Relaxed structures from a DFT study of the aqueous cleavage of the Si-As bond of SiH2(OH)-AsH2 (a cluster model of arsenic-doped silicon) by HF with H3O⁺; 3 further explicit waters, its parts already together

They can include metastable forms and fragments. Learned potentials proposed many of the starting structures.

The reactants' complex (1 As, 1 F, 15 H, 5 O and 1 Si atoms, charge +1, singlet), relaxed in B3LYP-D4 in a continuum of water:
23
pbc="F F F"
O 0.673 -1.184 0.537
Si 2.302 -1.049 0.167
As 2.653 0.94 -1.084
F -3.283 -0.33 -0.267
O -2.723 1.207 1.452
O -0.286 0.517 2.395
O -0.246 0.455 -3.026
O -1.121 -1.227 -1.318
H 0.318 -0.575 1.241
H 3.082 -1.108 1.428
H 2.614 -2.219 -0.684
H 4.155 0.706 -1.191
H 2.765 1.825 0.151
H -3.047 0.352 0.519
H -0.062 0.056 -3.892
H -1.843 0.965 1.849
H -3.367 1.184 2.179
H 0.296 1.29 2.484
H -0.31 0.116 3.28
H 0.624 0.752 -2.691
H -0.789 -0.556 -2.031
H -0.423 -1.241 -0.572
H -1.98 -0.879 -0.926

The products' complex (1 As, 1 F, 15 H, 5 O and 1 Si atoms, charge +1, singlet), relaxed in B3LYP-D4 in a continuum of water:
23
pbc="F F F"
O -0.685 0.129 1.723
Si -2.105 0.937 1.717
As -0.675 0.953 -2.308
F -2.973 0.471 0.425
O 2.89 -0.836 -0.464
O 0.76 -1.909 -1.301
O -0.459 -2.471 0.838
O 1.512 1.248 0.686
H 0.131 0.553 1.331
H -2.89 0.521 2.891
H -1.903 2.391 1.587
H -0.085 1.808 -3.418
H -2.116 1.155 -2.75
H 0.276 -1.139 -1.702
H 3.345 -1.368 0.209
H 2.512 -0.06 0.018
H -0.604 -1.58 1.241
H 1.671 -1.519 -0.969
H 0.224 -2.178 -0.444
H -1.344 -2.844 0.699
H -0.704 2.082 -1.289
H 1.249 1.836 -0.042
H 1.972 1.82 1.322

An intermediate (1 As, 1 F, 15 H, 5 O and 1 Si atoms, charge +1, singlet), relaxed in B3LYP-D4 in a continuum of water:
23
pbc="F F F"
O -0.16 1.38 -1.149
Si 1.898 2.032 -0.378
As 1.443 0.561 1.441
F 3.441 2.555 0.04
O -0.144 -1.221 -2.19
O -1.607 -1.719 -0.086
O 0.017 -2.575 1.681
O -2.235 0.708 0.634
H -0.892 1.295 -0.5
H 1.21 3.338 -0.424
H 2.233 1.393 -1.666
H 2.409 1.237 2.405
H 0.241 1.356 1.931
H -1.894 -0.797 0.229
H 0.721 -1.662 -2.191
H -0.533 -1.406 -3.061
H -0.119 0.502 -1.586
H -1.061 -1.581 -0.929
H 0.532 -3.345 1.387
H -0.965 -2.105 0.628
H 0.66 -1.836 1.726
H -2.035 0.916 1.562
H -3.158 0.975 0.496

The products' complex (1 As, 1 F, 15 H, 5 O and 1 Si atoms, charge +1, singlet), relaxed in B3LYP-D4 in a continuum of water:
23
pbc="F F F"
O 1.79 1.091 -0.099
Si 0.36 0.411 -0.657
As -2.583 -1.101 -1.94
F -0.762 0.808 0.444
O -2.607 -0.947 1.872
O -1.433 -3.282 0.872
O 3.294 -0.003 1.504
O 2.563 3.386 -0.551
H 2.105 2.103 -0.312
H 0.556 -1.039 -0.639
H 0.05 1.089 -1.917
H -3.889 -0.977 -1.168
H -3.236 -0.832 -3.29
H -1.855 -2.468 1.229
H -2.064 -0.237 1.489
H -2.493 -0.855 2.83
H 2.462 0.617 0.617
H -2.694 -2.615 -2.079
H 4.221 0.065 1.219
H -1.627 -3.253 -0.076
H 3.256 0.424 2.377
H 1.937 4.054 -0.221
H 2.65 3.56 -1.504

An intermediate (1 As, 1 F, 15 H, 5 O and 1 Si atoms, charge +1, singlet), relaxed in B3LYP-D4 in a continuum of water:
23
pbc="F F F"
O 1.441 0.434 -0.953
Si 1.914 1.928 0.126
As -0.01 1.375 1.516
F 2.239 3.242 1.156
O -2.523 -0.62 -0.348
O -0.907 -2.626 0.705
O 1.641 -1.908 0.131
O -0.842 0.562 -2.185
H 1.534 -0.5 -0.556
H 1.628 2.769 -1.048
H 3.161 1.211 0.444
H -1.297 1.824 0.898
H -0.2 -0.088 1.748
H -1.513 -1.923 0.374
H -3.384 -0.931 -0.671
H -2.733 0.054 0.319
H 0.568 0.466 -1.47
H -1.065 -2.666 1.661
H 2.001 -2.586 -0.462
H 0.717 -2.207 0.349
H -0.002 2.004 2.872
H -1.495 0.12 -1.589
H -0.873 0.067 -3.018

An intermediate (1 As, 1 F, 15 H, 5 O and 1 Si atoms, charge +1, singlet), relaxed in B3LYP-D4 in a continuum of water:
23
pbc="F F F"
O -0.802 1.097 -0.901
Si 0.28 2.377 -0.338
As 1.161 0.809 1.392
F 1.472 3.432 0.352
O -0.017 -1.141 -1.662
O 2.561 -1.276 -1.291
O -1.334 -2.398 0.17
O -2.505 -0.028 1.002
H -1.487 0.811 -0.253
H -0.82 3.263 0.109
H 0.953 2.419 -1.655
H 2.64 0.571 1.3
H 1.009 1.307 2.799
H 2.929 -2.162 -1.441
H -0.499 -1.732 -0.983
H 0.981 -1.223 -1.5
H -0.31 -0.155 -1.394
H 2.802 -1.055 -0.376
H -1.841 -1.631 0.531
H -2.002 -3.025 -0.149
H 0.585 -0.572 1.446
H -3.468 0.072 0.932
H -2.289 0.239 1.91
